With mBJ, we obtain for LaLuO3 (space group P3m1) (+1.6% biaxial strain in the (11-20) plane) a reciprocal of the direction-averaged inverse hole effective mass of 1.657 m_e. With PBEsol+U, we obtain for RbNiO₆I (space group P312, No. 149) (at 6 GPa) a reciprocal of the direction-averaged inverse hole effective mass of 3.684 m_e. With GAM, we obtain for α-SnSe (+3.6% shear strain between [100] and [010]) a reciprocal of the direction-averaged inverse hole effective mass of 0.313 m_e and a median optical excitation energy of 2.805 eV. Measurements on unstrained SnSe (orthorhombic, Pnma) find a hole mass of 0.15 m_e (density-of-states). Calculations on Ge₂ZnO₃ (space group P2₁/m, No. 11) (on the lattice of Sn2ZnO3) with DFT (LDA) yield a reciprocal of the direction-averaged inverse hole effective mass of 2.198 m_e. Calculations on In₂AlN₃ (space group P3m1, No. 156) with DFT (LDA) yield a reciprocal of the direction-averaged inverse hole effective mass of 0.240 m_e. With TASK, we obtain for Pb₅Ge₃O₈ (space group I4mm, No. 107) a reciprocal of the direction-averaged inverse hole effective mass of 2.114 m_e. With MGGAC, we obtain for ordered GeSe₀.₅Te₀.₅ (space group Pmn2₁, No. 31) a reciprocal of the direction-averaged inverse hole effective mass of 0.233 m_e. With DFT (r2SCAN), we obtain for MgPb₄SSe₄ (space group I4/m, No. 87) (-1% biaxial strain in the (001) plane) a reciprocal of the direction-averaged inverse hole effective mass of 0.220 m_e. Calculations on ordered Ga₀.₅Al₀.₅P₀.₅As₀.₅ (space group P3m1, No. 156) (+3% biaxial strain in the (0001) plane, other dimensions held) with BEEF-vdW yield a reciprocal of the direction-averaged inverse hole effective mass of 0.148 m_e, a strain energy Es of 20.74 meV per atom and a mean in-plane stress (negative in compression) of 4.739 GPa. Calculations on Sr2TeSe2 (space group I4/mmm) with LAK yield a reciprocal of the direction-averaged inverse hole effective mass of 0.633 m_e. With r2SCAN+D3(BJ), we obtain for HfSnS₄ (space group P-3m1, No. 164) (remark: doubtful) a reciprocal of the direction-averaged inverse hole effective mass of 2.611 m_e. Calculations on ordered Mg₀.₅Hg₀.₂₅Zn₀.₂₅S (space group R3m, No. 160) with DFT (PBEsol) yield a reciprocal of the direction-averaged inverse hole effective mass of 0.425 m_e. With DFT (r2SCAN), we obtain for BeSiN₂ (space group Pca2₁, No. 29) (remark: doubtful) a reciprocal of the direction-averaged inverse hole effective mass of 1.502 m_e. With WC, we obtain for Li6AsBi (space group P-6m2) (remark: doubtful: the gap is so narrow that the bands may be inverted) a reciprocal of the direction-averaged inverse hole effective mass of 0.259 m_e. Calculations on GeTi₃O₈ (space group P2/m, No. 10) with GLLB-SC yield a reciprocal of the direction-averaged inverse hole effective mass of 2.064 m_e. With TPSS, we obtain for Li₂CP₂ (space group I4/mmm, No. 139) a reciprocal of the direction-averaged inverse hole effective mass of 0.311 m_e. Calculations on hexaiodobenzene (C₆I₆) (-2.25% biaxial strain in the (001) plane, other dimensions held) with DFT (LDA) yield a reciprocal of the direction-averaged inverse hole effective mass of 1.472 m_e. With DFT (r2SCAN), we obtain for Zr₂Pt₂GaBi (space group I-42d, No. 122) (-1% biaxial strain in the (110) plane) a reciprocal of the direction-averaged inverse hole effective mass of 0.475 m_e, a strain energy Es of 3.178 meV per atom and a mean in-plane stress (negative in compression) of -2.434 GPa. Calculations on AlGeTaO6 (space group P42nm) with TM yield a reciprocal of the direction-averaged inverse hole effective mass of 1.631 m_e. With DFT (PBEsol), we obtain for ordered Ga₀.₅Al₀.₅N (space group Cm, No. 8) (-1.6% biaxial strain in the (001) plane) a reciprocal of the direction-averaged inverse hole effective mass of 0.608 m_e, a strain energy Es of 6.837 meV per atom and a mean in-plane stress (negative in compression) of -6.265 GPa. With DFT (r2SCAN), we obtain for Ba3AlO4F (space group I4/mcm) (remark: doubtful) a reciprocal of the direction-averaged inverse hole effective mass of 1.900 m_e. With SCAN, we obtain for brookite TiO₂ (+2.25% shear strain between [010] and [001]) a reciprocal of the direction-averaged inverse hole effective mass of 1.524 m_e. Experiment gives unstrained TiO2 (anatase, I41/amd) a hole mass of 0.8 m_e (298 K). With mTASK, we obtain for Si₄AsN₃O₂ (space group Cc, No. 9) (P1 order with 31% unlike pairs) a reciprocal of the direction-averaged inverse hole effective mass of 2.033 m_e. With DFT (PBEsol), we obtain for ordered Mg₀.₄Cd₀.₄Zn₀.₂S (space group Cm, No. 8) (remark: doubtful) a reciprocal of the direction-averaged inverse hole effective mass of 0.488 m_e. Calculations on CH₄ (space group I-43m, No. 217) (at 0.5 GPa) with vdW-DF (remark: doubtful) yield a reciprocal of the direction-averaged inverse hole effective mass of 2.165 m_e. With DFT (r2SCAN), we obtain for MgMnTeO₆ (space group P312, No. 149) (at 8 GPa) (remark: not the ground state) a reciprocal of the direction-averaged inverse hole effective mass of 2.623 m_e and a largest single-site spin moment (m_max) of 2.764 μB. With DFT (r2SCAN), we obtain for Fr₃CuAg₂P₂ (space group C2/m, No. 12) a reciprocal of the direction-averaged inverse hole effective mass of 0.887 m_e. Calculations on Cs₂PbF₂I₄ (space group I4/mmm, No. 139) with hybrid DFT (HSE06) (remark: doubtful) yield a reciprocal of the direction-averaged inverse hole effective mass of 0.846 m_e. Calculations on CaSnCl₄ (space group C2/m, No. 12) with rev-vdW-DF2 (remark: doubtful) yield a reciprocal of the direction-averaged inverse hole effective mass of 1.102 m_e. With LAK, we obtain for ordered Rb₂.₅Li₀.₅Sb₀.₅As₀.₅ (space group R3m, No. 160) a reciprocal of the direction-averaged inverse hole effective mass of 1.356 m_e. With TPSS, we obtain for KLaTi2O6 (space group Amm2) (on the lattice of KLaHf2O6) a reciprocal of the direction-averaged inverse hole effective mass of 1.393 m_e. With BEEF-vdW, we obtain for Ti₃Ni₃PtBi₄ (space group Cm, No. 8) (remark: doubtful: the gap is so narrow that the bands may be inverted) a reciprocal of the direction-averaged inverse hole effective mass of 0.760 m_e.